Calculated properties

Zr5Si3 (10-10)/InGaN2 (010) [wurtzite (10-10)] contact
functional: r²SCAN+rVV10 with HSE06 band edges
remark: this method failed a lab check: a barrier's change between two metals on one substrate
electron barrier height: -0.201 eV
hole barrier height: 1.80 eV

rhenium (0001)/aluminum arsenate (0001) contact
functional: r²SCAN+rVV10 with HSE06 band edges
remark: this method failed a lab check: a barrier's change between two metals on one substrate
electron barrier height: 1.28 eV
hole barrier height: 4.95 eV

Fd-3m Si(111) on R-3m CaGa2As2(10-14), fit 2
functional: r²SCAN+rVV10
shortest distance across the interface: 2.38 angstrom

solid solution of fluorine in copper at a temperature of 800 K
functional: r2SCAN
grain-boundary segregation free energy ΔG_seg: -0.884 eV
solute segregation energy at the strongest trapping site: -1.23 eV
ΔV per solute atom: 0.606 Å^3

strontium cyanamide (01-12)/Ba2ZnAs2 (010) heterostructure
functional: r²SCAN+rVV10 with HSE06 band edges
valence band discontinuity ΔEv (positive if higher in the film): -2.25 eV
conduction band discontinuity ΔEc (positive if higher in the film): 1.04 eV

indium(I) iodide (010)/barium fluoride (110) heterostructure
functional: r²SCAN+rVV10 with HSE06 band edges
valence band discontinuity ΔEv (positive if higher in the film): 4.81 eV
conduction band discontinuity ΔEc (positive if higher in the film): -2.61 eV

GaSe on PdS2
functional: r²SCAN+rVV10 with HSE06 band edges
remark: this method failed a lab check: barrier for holes
valence band discontinuity ΔEv (positive if higher in the bottom layer): 0.159 eV

Pnma Ni2Si(101) on P-3m1 CaCd2P2(0001)
functional: r²SCAN+rVV10
shortest distance across the interface: 2.21 angstrom
interfacial dipole energy: 1.33 eV

samarium (0001) on barium fluoride (110), lattice match 3
functional: r²SCAN+rVV10
remark: this method failed a lab check: work of separation
work of separation: 0.709 J m⁻²

indium phosphide (110)/tellurium trioxide (11-20) heterostructure
functional: r²SCAN+rVV10 with HSE06 band edges
valence band discontinuity ΔEv (positive if higher in the film): 2.48 eV
conduction band discontinuity ΔEc (positive if higher in the film): 0.714 eV

Fm-3m Au(111) on R-3m RbLaS2(10-14), fit 2
functional: r²SCAN+rVV10 with HSE06 band edges
remark: this method failed a lab check: a barrier's change between two metals on one substrate
electron barrier height: 1.47 eV
hole barrier height: 1.96 eV

tetragonal yttrium disilicide (101) on zinc oxide (11-20)
functional: r²SCAN+rVV10
shortest distance across the interface: 1.67 angstrom
interfacial dipole energy: -0.886 eV

I-42d CuAlS2(110) on Pm-3m SrZrO3(110)
functional: r²SCAN+rVV10 with HSE06 band edges
valence band discontinuity ΔEv (positive if higher in the film): 1.77 eV
conduction band discontinuity ΔEc (positive if higher in the film): 0.0526 eV

Ge1 Hf1 O4 in I41/a
functional: r2SCAN
G-modulus: 104 GPa
Young's modulus: 272 GPa

monolayer GaS on W(110)
functional: r²SCAN+rVV10 with HSE06 band edges
remark: this method failed a lab check: a barrier's change between two contacts, against spectra
electron barrier height: 0.727 eV
hole barrier height: 2.55 eV

platinum (100) on copper niobium selenide (100)
functional: r²SCAN+rVV10
remark: this method failed a lab check: work of separation
work of separation: 1.61 J m⁻²

t-ZrO2 (101) on SrZn2P2 (0001)
functional: r²SCAN+rVV10
work of separation: 0.751 J m⁻²
shortest distance across the interface: 2.06 angstrom
interfacial dipole energy: -0.502 eV

rubidium tetrafluoroaluminate (001) on indium tantalate (010)
functional: r²SCAN+rVV10
work of separation: 0.254 J m⁻²
shortest distance across the interface: 3.00 angstrom
interfacial dipole energy: -0.318 eV

PtSSe on GeI2
functional: r²SCAN+rVV10
binding energy between the layers: 12.1 meV/Å^2
interfacial distance: 3.63 angstrom
interface dipole potential step: 0.100 eV

N1 Ta2 Zr1 in P4/nmm
functional: the RPA on formation and cohesion (on r²SCAN's orbitals)
atomisation energy per atom within the random phase approximation (RPA): 7.60 eV atom⁻¹

SrPd5 (0001) on gallium phosphide (110)
functional: r²SCAN+rVV10
shortest distance across the interface: 2.25 angstrom
interfacial dipole energy: 0.159 eV

antimony (0001) on bismuth tantalate (010)
functional: r²SCAN+rVV10
shortest distance across the interface: 3.50 angstrom
interfacial dipole energy: 0.199 eV

zinc gallium selenide (100)/Ba3P2O8 (01-15) heterostructure
functional: r²SCAN+rVV10 with HSE06 band edges
valence band discontinuity ΔEv (positive if higher in the film): 0.297 eV
conduction band discontinuity ΔEc (positive if higher in the film): -4.33 eV

Fm-3m Al(100) on P63mc MoN(10-10)
functional: r²SCAN+rVV10
work of separation: 3.28 J m⁻²
shortest distance across the interface: 1.97 angstrom
contact potential difference Φ(film) − Φ(substrate): -0.0730 eV

calcium sulfide (100) on titanium cobalt antimonide (110)
functional: r²SCAN+rVV10
work of separation: 0.746 J m⁻²
shortest distance across the interface: 2.55 angstrom
interfacial dipole energy: -1.40 eV

Ag2BaS2 (0001)/Bi2Te2Se (0001) heterostructure
functional: r²SCAN+rVV10 with HSE06 band edges
valence band discontinuity ΔEv (positive if higher in the film): 0.301 eV
conduction band discontinuity ΔEc (positive if higher in the film): 1.99 eV

iridium (111)/neodymium oxysulfide (0001) contact
functional: r²SCAN+rVV10 with HSE06 band edges
remark: this method failed a lab check: a barrier's change between two metals on one substrate; 4f levels left out
electron barrier height: 2.20 eV
hole barrier height: 1.70 eV

gold (111)/SrGeTeO6 (0001) contact
functional: r²SCAN+rVV10 with HSE06 band edges
remark: this method failed a lab check: a barrier's change between two metals on one substrate
electron barrier height: 3.89 eV
hole barrier height: 1.36 eV

PZT 50/50 (100) [perovskite (110)]/barium stannate (110) heterostructure, lattice match 2
functional: r²SCAN+rVV10 with HSE06 band edges
valence band discontinuity ΔEv (positive if higher in the film): 0.945 eV

Ni5Ge3 (001)/InGaN2 (010) [wurtzite (10-10)] contact
functional: r²SCAN+rVV10 with HSE06 band edges
remark: this method failed a lab check: a barrier's change between two metals on one substrate
electron barrier height: 0.192 eV
hole barrier height: 1.40 eV

Im-3m Ta(110) on P63/mmc Er(0001), fit 3
functional: r²SCAN+rVV10
work of separation: 3.38 J m⁻²
shortest distance across the interface: 2.92 angstrom
contact potential difference Φ(film) − Φ(substrate): 1.66 eV

Bi(0001) on ZrN(110) (rock salt structure)
functional: r²SCAN+rVV10
work of separation: 1.24 J m⁻²
adhesion energy Wad (capped at twice the metal's surface energy): 0.622 J m⁻²
contact angle (CA): 0 degrees
film–substrate separation: 2.62 angstrom